monoclinic hafnia, Sc–Sc defect pair (ScHf–ScHf), charge -1, spin 1/2, about C1 symmetry, nucleus: Sc with 7 O at 2.06 to 2.26 Å, part of the defect, 2.14 Å from the atom with the most spin by HSE06 hybrid DFT (remark: transition-metal guests' couplings missed their lab check; this charge is never the stable one) → isotropic ⁴⁵Sc hyperfine coupling a -14.1 MHz, axial ⁴⁵Sc hyperfine coupling b (A∥ = a + 2b) 0.40 MHz
HZO (Pc), Sc–H defect pair (Sc_Hf–H_i), polar orthorhombic phase, Hf and Zr in alternate (001) planes, charge -1, spin 1/2, about C1 symmetry, nucleus: Sc with 7 O at 2.10 to 2.32 Å and 1 H at 2.36 Å, part of the defect, 3.77 Å from the atom with the most spin by r2SCAN on HSE06 geometries (remark: transition-metal guests' couplings missed their lab check; this charge is never the stable one) → isotropic ⁴⁵Sc hyperfine coupling a -3.38 MHz, axial ⁴⁵Sc hyperfine coupling b (A∥ = a + 2b) -0.44 MHz
wurtzite gallium(III) nitride (P6_3mc), Ca–Sc defect pair (CaGa–ScGa), charge +1, spin 1, about Cs symmetry, nucleus: Sc with 4 N at 2.02 to 2.08 Å, part of the defect, 4.84 Å from the atom with the most spin by DD-PBE0 on HSE06 geometries (remark: transition-metal guests' couplings missed their lab check) → isotropic ⁴⁵Sc hyperfine coupling a -0.27 MHz, axial ⁴⁵Sc hyperfine coupling b (A∥ = a + 2b) -0.10 MHz
m-zirconium dioxide, Sc–Y defect pair (ScZr–YZr), charge -1, spin 1/2, about C1 symmetry, nucleus: Sc with 7 O at 2.08 to 2.28 Å, part of the defect, 2.15 Å from the atom with the most spin by HSE06 hybrid DFT (remark: transition-metal guests' couplings missed their lab check; this charge is never the stable one) → isotropic ⁴⁵Sc hyperfine coupling a -13.4 MHz, axial ⁴⁵Sc hyperfine coupling b (A∥ = a + 2b) 0.34 MHz
4H-silicon carbide, Be–Sc defect pair (BeSi–ScSi), 4H polytype, charge 0, spin 1/2, on the quasi-cubic site of Si and the quasi-cubic site of Si, about C1 symmetry, nucleus: Sc with 5 C at 2.12 to 2.91 Å, part of the defect, 3.79 Å from the atom with the most spin by PBEsol on HSE06 geometries (remark: transition-metal guests' couplings missed their lab check) → isotropic ⁴⁵Sc hyperfine coupling a 11.1 MHz, axial ⁴⁵Sc hyperfine coupling b (A∥ = a + 2b) 11.5 MHz
cubic magnesia (Fm-3m), Ga–Sc defect pair (GaMg–ScMg), charge -1, spin 1/2, about C2v symmetry, nucleus: Sc with 6 O at 2.15 to 2.32 Å, part of the defect and with the most spin by DD-PBE0 on HSE06 geometries (remark: transition-metal guests' couplings missed their lab check; the orbital term is left out, and may be large) → isotropic ⁴⁵Sc hyperfine coupling a -101 MHz, axial ⁴⁵Sc hyperfine coupling b (A∥ = a + 2b) -36.3 MHz
cubic Y2O3 (Ia-3), Sc on Y's site, charge +1, spin 1/2, on the Y site with 6 O at a mean 2.28 Å, about C1 symmetry, nucleus: Sc with 6 O at 2.07 to 2.29 Å, part of the defect, 2.29 Å from the atom with the most spin by PBEsol on HSE06 geometries (remark: transition-metal guests' couplings missed their lab check) → isotropic ⁴⁵Sc hyperfine coupling a -7.55 MHz, axial ⁴⁵Sc hyperfine coupling b (A∥ = a + 2b) 0.38 MHz
anatase titania, Sc on the Ti site (ScTi), charge 0, spin 1/2, about C2v symmetry, nucleus: Sc with 6 O at 2.03 to 2.24 Å, part of the defect, 2.24 Å from the atom with the most spin by HSE06 hybrid DFT (remark: transition-metal guests' couplings missed their lab check; a lower, rearranged state exists) → isotropic ⁴⁵Sc hyperfine coupling a -9.73 MHz, axial ⁴⁵Sc hyperfine coupling b (A∥ = a + 2b) -0.26 MHz
sinoite (disilicon dinitride oxide), Sc on the Si site (ScSi), charge 0, spin 1/2, about C1 symmetry, nucleus: Sc with 1 O at 1.87 Å and 4 N at 1.98 to 2.86 Å, part of the defect, 2.19 Å from the atom with the most spin by r2SCAN on HSE06 geometries (remark: transition-metal guests' couplings missed their lab check) → isotropic ⁴⁵Sc hyperfine coupling a -24.7 MHz, axial ⁴⁵Sc hyperfine coupling b (A∥ = a + 2b) -0.73 MHz